DFT results

monoclinic hafnium oxide, substitutional osmium impurity at the hafnium site, net spin 0 μB at charge -2 and 1 μB at charge -3 by DD-r²SCAN (remark: a lower electronic state was found; one charge is never the lowest (negative U); one vibration describes it poorly; such values missed their lab check) -> Huang Rhys factor (charge -2, from the geometry of charge -3) 99, effective phonon energy (charge -2, along the -2/-3 configuration coordinate) 21 meV, effective phonon energy (charge -3, along the -2/-3 configuration coordinate) 21 meV
one Mg adatom on free-standing graphene containing a V3 triple vacancy by RPBE on r²SCAN+rVV10 geometries (remark: not checked against measurements; leaving the opening costs more) -> barrier to pass through the sheet from where it lands 0.53 eV
Ti(NMe2)4 adsorbed on bare Ru(0001), coverage 0.99 per nm², intact by vdW-DF2 (remark: the same calculation in r2SCAN+rVV10 missed its lab check) -> adsorption energy (negative if bound) -1.56 eV
antipolar o-HfO2 (Pbca) with 6.25% of cation sites occupied by Y and 6.25% by Ta, stress-free, one quasi-random Hf28Y2Ta2O64 cell by r²SCAN+rVV10 -> volume per cation site 33.07 Å³
bare α-Al2O3 (0001) substrate, O atom (in C2F3O2; bonded to C; accepting an H bond from O) of reacted CF3COOH (split into C2F3O2 (on Al) and H (on O)), coverage 0.73 per nm² by PBEsol ΔSCF on r²SCAN+rVV10 geometries (remark: not checked against measurements; other products may be lower; less sure, as electrons probably drifted into a level that the hole pulls down) -> core-level O 1s binding-energy shift (relative to O bonded to C in gaseous CF3COOH) -2.07 eV
RuAl(110) (clean surface), surface Ru atom (bonded to H, 6 Al and 4 Ru, and to Al of the adsorbate; 0.1 Å above the adsorbate-free surface's top heavy atom; one of 2 alike) beside intact adsorbed AlH3(NMe3), coverage 1.00 per nm² by r²SCAN+rVV10 (remark: partly dissociated, with a bond stretched by over 18%) -> bond length Ru-H 1.66 Å, shortest bond length Ru-Al 2.56 Å, longest bond length Ru-Al 2.69 Å, shortest bond length Ru-Ru 2.92 Å, longest bond length Ru-Ru 3.09 Å, bond length Ru-Al (to the adsorbate) 2.52 Å
wurtzite-structured AlN(0001) thin film with ruthenium (0001) top and bottom electrodes shorted together, 12 cation planes thick, hcp Ru strained to fit the film, abrupt single-domain model, planes counted from the interface that the polarization points away from by r²SCAN+rVV10 (remark: not checked against measurements) -> density of states at the Fermi level in cation plane 1 0.0064 per eV per cation, density of states at the Fermi level in cation plane 2 0.00060 per eV per cation, density of states at the Fermi level in cation plane 3 6.1e-05 per eV per cation, density of states at the Fermi level in cation plane 4 6.4e-06 per eV per cation, density of states at the Fermi level in cation plane 5 6.8e-07 per eV per cation, density of states at the Fermi level in cation plane 6 1.3e-07 per eV per cation
adsorbed SiClN(CH3)2 on Si-terminated TaSi2(10-12) by RPBE//rev-vdW-DF2 (remark: the same calculation in rev-vdW-DF2 missed its lab check) -> formation energy (against CH4(g), NH3(g), SiH4(g), HCl(g) and H2(g)) 1.00 eV
an isolated pair of neutral V and As atoms, lowest electronic state found, head-on collision, by centre-of-mass energy by scalar-relativistic CCSD(T) (remark: not checked against measurements) -> distance of closest approach (at 1 eV) 1.752 Å, distance of closest approach (at 3 eV) 1.667 Å, distance of closest approach (at 10 eV) 1.501 Å, distance of closest approach (at 30 eV) 1.275 Å, distance of closest approach (at 100 eV) 1.015 Å, distance of closest approach (at 300 eV) 0.773 Å
elementary step CHCHCHCO* + O* → CCHCHCO* + OH* on Rh(111) by optB88-vdW//rev-vdW-DF2 (remark: not checked against measurements) -> reaction energy (each species adsorbed separately) -0.01 eV
tetragonal HfO2 (P42/nmc) whose O sites are 1.56% vacant, uncompensated, stress-free, Hf32O63 cell by r²SCAN (remark: not checked against measurements) -> shortest edge of the pseudocubic cell 5.055 Å, middle edge of the pseudocubic cell 5.055 Å, longest edge of the pseudocubic cell 5.196 Å
purple plague [#225], substitutional carbon impurity at the aluminum site by PBEsol + defect scattering theory (remark: not checked against measurements; spin-orbit coupling would change it) -> residual resistivity in the dilute limit 5.15 μΩ cm per at.%
rhombohedral yttrium oxyfluoride, substitutional tungsten impurity at the yttrium site by DD-RSH-CAM -> highest stable charge 3 e
IGZO [#10], complex of a missing oxygen atom and a substitutional nitrogen impurity at the oxygen site, with its cations ordered, on the O site with 2 Ga + 2 Zn neighbours at a mean 1.99 Å and the O site with 2 Ga + 2 Zn neighbours at a mean 1.99 Å, net spin 1 μB at charge +2 and 0 μB at charge +1, in a metastable form at charge +2 by HISS (remark: the pair isn't bound at some charges; such values missed their lab check) -> emission width at 0 K (electron capture at charge +2) 0.52 eV
aqueous conversion of [Cu(C5H7O2)(OH)]⁻ (T-shaped, singlet, ligand bound by 2 carbonyl O) to [Cu(C5H7O2)(OH)]⁻ (linear, singlet, ligand bound by 1 C), ligand, in any protonation state: acetylacetonate by LC-ωPBE-D3(BJ)/SMD//B3LYP-D4 with no outer waters (remark: not checked against measurements) -> standard Gibbs energy change at 25 °C -6.0 kJ/mol
cubic Y2O3 [Ia-3], Cu on Y's site, on the 8a site with 6 O neighbours at a mean 2.28 Å by DD-RSH-CAM (remark: less sure for a partly filled d or f shell; the host's gap may be too wide; this method missed its lab check) -> transition level above valence band (+2/-1) 1.87 eV, transition level below conduction band (+2/-1) 5.21 eV, transition level above valence band (-1/-2) 5.50 eV, transition level below conduction band (-1/-2) 1.58 eV
gas-phase dissociative electron attachment e⁻ + Rh(acac)3 → Rh(acac)2⁻ + acac, acac: acetylacetonato by B2GP-PLYP-D3(BJ)//ωB97X-D3(BJ) (remark: not checked against measurements) -> thermochemical threshold energy at 0 K 1.45 eV
zinc-blende indium arsenide [#216], substitutional sulfur impurity at the arsenic site, charge +1, no free-carrier scattering, 1e20 defects/cm³, 300 K, relaxation-time approximation by HSE06 (partly with r²SCAN force constants) + T-matrix and Boltzmann transport (remark: the same calculation in r2SCAN missed its lab check on dopants that give free carriers; the defect's scattering is probably a little low) -> phonon frequency (below which 50% of the heat is carried) 1.1 THz, phonon mean free path (below which 50% of the heat is carried) 440 nm
Ge_In with added H near the a-HfO2/a-In3GaZn2O8 interface, 3.3 Å into the amorphous In3GaZn2O8 from interface 1 by HSE (remark: one site in one model) -> net spin moment (charge state +1) 1 μB, largest Hirshfeld spin of one atom, on Ge (charge state +1) 0.38 μB
a-TiO2 with an OH site density of 4.1 sites/nm², reaction O-H* + MoO2Cl2 → O-MoO2Cl* + HCl at a full inhibitor layer of bis(dimethylamino)dimethylsilane (bound by SiMe2(NMe2)2 + H* → SiC4H12N* + C2H7N; 2.0 per nm²), less one molecule per cell,, 1.46 nm² cell, gas at 10 Pa by transition-state theory on optB88-vdW//r²SCAN+rVV10 (remark: not checked against measurements; one patch of a glass that a learned potential made; with estimated vibrations) -> Arrhenius activation energy of the reaction from the adsorbed state (400 °C) 0.81 eV, log10 of the rate constant of the reaction from the adsorbed state in s⁻¹ (400 °C) 7.1, log10 of the reverse rate constant in s⁻¹ (400 °C) 8.8, Arrhenius activation energy of desorption of the gaseous product (400 °C) 0.30 eV, log10 of the rate constant of desorption of the gaseous product in s⁻¹ (400 °C) 12.7, log10 of the reaction probability per collision (400 °C) -2.6
gaseous CH3CHF2⁺, doublet, cation of: 1,1-difluoroethane by ωB97X-D3(BJ) -> shortest C-H bond length 1.088 Å, longest C-H bond length 1.104 Å, C-C distance 1.862 Å, C-F bond length 1.282 Å
amorphous Ta2O5 with 4.7 OH per nm², band of the Ta-O stretch of OH bonded to Ta (the higher in wavenumber of 2 such; 3 modes per cell), 1.3 nm² cell by rev-vdW-DF2 (remark: such values missed their lab check in r2SCAN+rVV10; one small patch, and a learned potential made the glass) -> harmonic wavenumber (intensity-weighted mean) 685 cm-1
clean Mo(110), reaction SiH3(NiPr2) → SiH2(NiPr2)* + H* (SiH3(NiPr2) = (diisopropylamino)silane) at a full inhibitor layer of (dimethylamino)trimethylsilane (bound by SiMe3(NMe2) → SiC5H14N* + ½ H2; 2.0 per nm²), 1.54 nm² cell, gas at 10 Pa by transition-state theory on r²SCAN+rVV10 (remark: not checked against measurements; an upper limit; its electronic state is in doubt; other bonds change too; the inhibitors move aside, over an unknown barrier; with estimated vibrations) -> log10 of the net rate per site in s⁻¹, ignoring competing reactions (150 °C) 4.3, log10 of the net rate per site in s⁻¹, ignoring competing reactions (250 °C) 4.3, log10 of the net rate per site in s⁻¹, ignoring competing reactions (350 °C) 4.3
La2MgCu2 [#127], r2SCAN structure by PBEsol + Boltzmann transport with a constant relaxation time (remark: the same calculation in r2SCAN missed its lab check on Hall coefficients for a constant mean free path) -> ordinary weak-field Hall coefficient at 295 K (negative if electron-like) (field along a) -3.97 ×10⁻¹⁰ m³/C, ordinary weak-field Hall coefficient at 295 K (negative if electron-like) (field along c) -3.08 ×10⁻¹⁰ m³/C, ordinary weak-field Hall coefficient at 295 K (negative if electron-like) (averaged over directions) -3.67 ×10⁻¹⁰ m³/C
amorphous indium gallium zinc oxide with an atomic ratio of In:Ga:Zn = 1:1:4, O atom (bonded to 1 In, 1 Ga and 1 Zn; 3.73 Å from the defect) at an O vacancy holding two H (charge +2; as one H on metal and a hydroxyl; the missing O was bonded to 1 Ga and 2 Zn; nearest metals Ga at 1.8 Å, Zn at 1.9 Å, Zn at 2.9 Å, Ga at 3.3 Å and Zn at 3.4 Å) by LAK on r²SCAN geometries (remark: such values missed their lab check; a learned potential made the glass) -> quadrupole coupling C_Q of ¹⁷O 4.69 MHz
NH2/NH-terminated β-Si3N4(0001) (6.0 NH2 nm⁻², 6.0 NH nm⁻²), band of the Si-N stretch of NH bonded to Hf and Si (mixed with the motion of the slab's own bonds; one mode per cell) at the reacting site after the step N-H* + Hf(NMe2)4 → N-Hf(NMe2)3* + HNMe2, 1.5 nm² cell by GGA-PBEsol (remark: not checked against measurements; the product may have lower forms) -> infrared intensity (per cell, field normal to the surface) 71 km/mol
bare C54-TiSi2(001) slab, reaction MoCl5 → MoCl4* + Cl* at a full inhibitor layer of trimethoxy(propyl)silane (bound by Si(nPr)(OMe)3 → SiC5H13O2* + CH3O*; 1.3 per nm²), less one molecule per cell,, 1.57 nm² cell by optB88-vdW//r²SCAN+rVV10 (remark: not checked against measurements; from a constrained structure, not a true saddle; the slab has a lower form) -> transition-state energy (relative to the separated reactants) -7.47 eV, activation barrier (from the adsorbed state) 0.11 eV, shift of the transition-state energy by the inhibitor (inhibited less uninhibited surface, each at its best site) -0.67 eV
Li + Ti system (two neutral atoms in free space), lowest electronic state found, positive if the Ti end is positive by scalar-relativistic r²SCAN -> dipole moment (0.07 Å apart) 1.28 D, dipole moment (0.1 Å apart) 1.44 D, dipole moment (0.125 Å apart) 1.39 D, dipole moment (0.15 Å apart) 0.64 D, dipole moment (0.2 Å apart) 0.38 D, dipole moment (0.25 Å apart) 0.28 D
As2Se3 glass, reaction As-Se + H2O → As-OH + H-Se of one molecule with one As-Se bond, at one 2.4 Å bond picked as typical, with the attacked As bonded to 3 Se, and the leaving Se to 1 Se and 1 As at an angle of 97° to the bond by r²SCAN+rVV10 (remark: this method missed its lab check on reaction energies; a learned potential made the glass) -> free energy of reaction (each gas at 1 bar, 25 °C) 1.06 eV, free energy of reaction (each gas at 1 bar, 400 °C) 1.62 eV, free energy of reaction (each gas at 1 bar, 900 °C) 2.30 eV
abstraction TS for CoCl2(g) + SiH3(g) → CoCl(g) + SiH3Cl(g), triplet path by ωB97X-D3(BJ) -> magnitude of the imaginary frequency 126 cm-1, Co-Si distance (additional bond between the two reactants) 2.40 Å, Co-Si Mayer bond order (additional bond between the two reactants) 0.59, total Hirshfeld charge on the first reactant's atoms -0.15 e, net spin population on the first reactant's atoms 2.12
Si4O5N2 glass, reaction Si-N + H2O → Si-OH + H-N of one molecule with one Si-N bond, at one 1.76 Å bond picked as typical, with the attacked Si bonded to 3 O and 1 N, and the leaving N to 3 Si at angles of 111° and 119° to the bond by PBE0-D3(BJ) on r²SCAN+rVV10 geometries (remark: a learned potential made the glass) -> calculated gap of the cell at Γ (before the molecule comes) 5.80 eV, calculated gap of the cell at Γ (with the molecule beside it, before it reacts) 5.82 eV, calculated gap of the cell at Γ (in the product) 5.76 eV
amorphous indium gallium zinc oxide with an atomic ratio of In:Ga:Zn = 2:1:1, In atom (with a share of the trapped electrons; neighbours O at 2.11, 2.20, 2.32 and 2.56 Å; nearest metal In at 2.90 Å; 4.99 Å from the defect) at an O vacancy holding one H (charge -1; as H on metal; the missing O was bonded to 3 In and 1 Zn; nearest metals Zn at 1.9 Å, In at 2.2 Å, In at 2.2 Å, In at 2.8 Å and Zn at 3.5 Å) by LAK ΔSCF on r²SCAN geometries (remark: not checked against measurements; a learned potential made the glass; it may ionize in a larger cell; metals trap two of the electrons, and in HSE06 such forms are almost never as stable as charge +1; without the cell's charged background, about 0.2 eV higher per unit of positive charge) -> core-level In 3d binding-energy shift (relative to its element's mean in the defect-free film) -0.34 eV